Computed values

barium ferroniobate [Amm2] (spins alternating (100) planes) was studied in PBE, where its theoretical density equals 6.274 g/cm³ and its average distance from each atom to its closest neighbor equals 2.142 Å.

Within WC, Ba2ZnS3 [Pnma] (-1.5% biaxial strain in the (001) plane) is found to have an effective mass of electrons of 0.52 m₀.